compound, space group, case, method, remark, result
Sc2S, P4/nmm, -, DFT-LDA, -, density of states within about 0.4 eV of the Fermi energy 0.830 states/eV per atom
TaMoRh3Co3, P-6m2, "Mo_Co[0] defect, 24-atom cell", r2SCAN+rVV10, -, density of states within about 0.4 eV of the Fermi energy 0.716 states/eV per atom; spin polarization around the Fermi energy -22.76 %; net spin magnetic moment per cell 9.477 μB; maximum site-projected spin moment 1.424 μB
Ba3In2As4, C2/m, -, GGA-PBEsol, -, density of states within about 0.4 eV of the Fermi energy 0.121 states/eV per atom
PdZnF4, I-4, "Cl_F defect, 1 in 16", GGA-PBEsol, -, a 6.402 Å; c-axis length 4.775 Å; mean dopant-site bond length (CN = 2) 2.228 Å; per-atom volume change ΔV/V0 5.408 %
TiAl2, I41/amd, "Bi substituting for Ti, 1 in 8", SCAN, -, density of states within about 0.4 eV of the Fermi energy 0.500 states/eV per atom
Mg2C3, C2/m, "Au_Mg defect, 1 in 16", r²SCAN, -, ΔE_sub 3.5 eV
Ga-III, I4/mmm, "(110) surface, 10.0 Å film", r²SCAN, doubtful, density of states within about 0.2 eV of the Fermi energy 0.514 states/eV per atom
Pb2CdS3, Imm2, "(100) slab, 8.4 Å film", SCAN+rVV10, -, electron affinity χ 3.6 eV
Li4SrAs2, R-3m, "Bi_As defect, 1 in 14", r²SCAN, -, ΔE_sub 1.0 eV
CoCu, R3m, -, DFT-LDA, doubtful: it includes the strain energy of another functional's geometry, formation energy 0.1 eV/atom
Sn3Ge4Si5, Pm, "P_Ge defect (next to 2 Ge and 2 Si), 1 in 8", r²SCAN, -, a 7.157 Å; lattice constant b 4.090 Å; c-axis length 9.967 Å; mean dopant-site bond length (CN = 4) 2.461 Å; per-atom volume change ΔV/V0 -0.470 %
orthorhombic BeSiN2, Pna21, "Mg substituting for Si, 1 in 16", HSE, -, calculated widest band gap in the vicinity of the Fermi level 5.200 eV; calculated energy of the lowest unoccupied state relative to the highest occupied state 0.288 eV; net spin magnetic moment per cell 2 μB; maximum site-projected spin moment 0.470 μB
pyrite PdSe2, -, -, MACE-MPA-0 (machine-learned potential), -, bulk elastic modulus 68 GPa
Ru3NiAl6, Amm2, -, r²SCAN, -, density of states within about 0.4 eV of the Fermi energy 0.315 states/eV per atom
La2Y2Ge2O, I4/mmm, "(100) slab, 9.1 Å film", HISS, -, calculated bandgap energy 0.0 eV
Nb3VMo2Si2, Pmm2, -, r²SCAN, -, cell volume per atom 15 Å^3/atom
IrCo14Ni, P4/mmm, "neutral Ir-on-Co antisite (site 2 of 5), 32-atom cell, from the pure elements", r²SCAN, -, formation enthalpy 0.2 eV
AuAg2Sn, P4/mmm, "Cu substituting for Ag, 1 in 16", r²SCAN, -, ΔE_sub 0.3 eV
MgCdZnSe3, Imm2, "(010) slab, 8.3 Å film", PBEsol+D3(BJ), -, ionization potential (IP) 5.9 eV
TiNi5, -, "slab model of the (010) surface, about 10 Å thick, with Cu for the outermost Ni", r²SCAN, -, density of states within about 0.2 eV of the Fermi energy 0.802 states/eV per atom
monoclinic Ag2CO3, -, "Mo_Ag defect, 1 in 12", DFT-LDA, "doubtful: the moment doesn't fit the electron count, so bands are partly filled on this k-mesh", net spin magnetic moment per cell 4.417 μB; maximum site-projected spin moment 2.926 μB
Cr3MoC2, Fmm2, -, LAK, doubtful: it includes the strain energy of another functional's geometry, mixing energy relative to Cr2C and Mo2C in the I4/mcm structure 59.12 meV atom⁻¹
LaPtPdAl2, P4/nmm, "(100) slab, 6.5 Å film", r²SCAN, -, calculated bandgap energy 0.0 eV
TaAuAg, P4/nmm, "(110) slab, 6.0 Å film", r²SCAN, -, surface energy 1.7 J m-2